Crystal  Space group  Case  Functional  V/N [Å^3/atom]
Ba2MnReSb4  I-4m2  +0.75% uniaxial strain along [110]  SevenNet-0 (machine-learned potential)  30
InScSi2O7  C2  -  GGA-PBE  12
hexagonal ZrAg3B2  P6/mmm, No. 191  -  PET-OMat-S (machine-learned potential)  15
monoclinic Sc4Se3Te3  C2, No. 5  -  PET-OMAD-S (machine-learned potential)  25
LiBiTi2O6  R3  +1% biaxial strain in the (0001) plane  r2SCAN+SOC  12
trigonal HgZnS2  P3m1, No. 156  (0001) biaxial strain, ε = -0.8%  PET-OMAD-S+D3(BJ) (machine-learned potential)  21
tetragonal Cd4HgSe5  I-4m2, No. 119  -  GGA-PBEsol  28
rhombohedral Cs2Co3SnF12  R-3m, No. 166  -  PBE+U  18
trigonal In3Ga2AlSb6  P3m1, No. 156  -  PET-OMat-S (machine-learned potential)  33
cubic Mo2CoAl  F-43m, No. 216  -  PW91  14
rhombohedral Sn2SSe  R-3m, No. 166  -  GGA-PBEsol  25
ilmenite-type ZnGeO3  -  (10-10) biaxial strain, ε = +1%  GGA-PBE  10